1. W3TaSe5Te3 (space group Pm), uniaxially strained by -1.5% along [100]: PBE+D3(BJ) (remark: doubtful) density of states within about 0.4 eV of the Fermi level 0.302 states/eV per atom
2. MoWSe2Te2 (space group P-6m2), +1.5% (0001) biaxial strain: r2SCAN+D3(BJ) (remark: doubtful: the gap is so narrow that the bands may be inverted) mean electron effective mass 0.61 m_e
3. SnAu2Te3 (space group Imm2): PET-MAD-S 1.6 (machine-learned potential) bulk modulus 49 GPa
4. ordered Ga0.5Al0.5Sb (space group R3m): DFT (LDA) (remark: doubtful: it includes the strain energy of another functional's geometry) formation energy -0.12 eV/atom
5. ScSbSe2Te (space group R3m): PBE+D3(BJ) hole mass (harmonic mean over directions) 0.776 m_e
6. InBSb2 (space group R3m): PBE+D3 (remark: doubtful: it includes the strain energy of another functional's geometry) formation energy 0.41 eV/atom
7. WTiN (space group P3m1): DFT-PBEsol (remark: without LO-TO splitting) highest zone-center phonon frequency 612 cm-1
8. ScCuCo2S4 (space group P4/mmm): DFT-PBEsol density of states within about 0.2 eV of the Fermi level 0.764 states/eV per atom, spin polarisation near the Fermi level -2.71 %, largest spin moment on one atom 0.549 μB